DFT results

Formula	Space group	System	Theory	Remark	Result
VNbO4	No. 51	neutral niobium-site vacancy, 24-atom supercell	DFT-r2SCAN	doubtful: the average over energy may be far from the value at the Fermi level itself, and can even change the other way	N(E) within ~0.4 eV of EF 0.124 states/eV per atom
LaRu2Zn2C	No. 123	neutral carbon-site vacancy, 24-atom supercell	DFT-r2SCAN	-	N(E) within ~0.4 eV of EF 0.637 states/eV per atom
Ba2VN3	No. 64	phosphorus incorporated on the nitrogen sublattice (site 2 of 3), 1 of 12 replaced	DFT-r2SCAN	-	cell parameter a 5.931 Å; lattice constant b 11.85 Å; unit-cell parameter c 13.31 Å; average distance from the dopant site to its nearest neighbor 2.265 Å; ΔV_atom/V_atom 5.638 %
Y3Au2Ga	No. 123	-	r²SCAN+SOC	-	N(E) within ~0.2 eV of EF 0.527 states/eV per atom